DFT results

amorphous InGaZnO4 (cooled at 3 K/ps), O atom (neighbours Zn at 1.98 Å (which has 4 O), In at 2.03 Å (4 O), In at 2.13 Å (6 O); 2.42 Å from the defect) at an O vacancy (charge +2; the missing O was bonded to 1 In, 1 Ga and 2 Zn; nearest metals Zn at 2.1 Å, Zn at 2.3 Å, In at 2.5 Å, Zn at 3.0 Å and Ga at 3.1 Å), 1 eV broadening, energy scale calibrated to ZnO's measured peak / LAK with a full core hole on r2SCAN geometries (remark: not checked against measurements; a learned potential made the glass; includes a lasting rearrangement of the glass) / X-ray absorption cross-section σ at O K-edge peak 1 of 2 1.00 Mb / σ_abs at O K-edge peak 2 of 2 0.51 Mb
amorphous multicomponent oxide with In, Ga and Zn cations in a mole ratio of 2:1:1, O atom (neighbours Ga at 1.91 Å (which has 5 O), In at 2.05 Å (5 O), In at 2.25 Å (6 O), In at 2.36 Å (6 O)), defect-free, quenched sample 3, 1 eV broadening, energy scale calibrated to ZnO's measured peak / r2SCAN with a full core hole (remark: not checked against measurements; a learned potential made the glass) / X-ray absorption cross-section σ at O K-edge peak 1 of 3 0.70 Mb / σ_abs at O K-edge peak 2 of 3 0.90 Mb / absolute height of the 3rd of 3 oxygen K-edge absorption peaks 0.40 Mb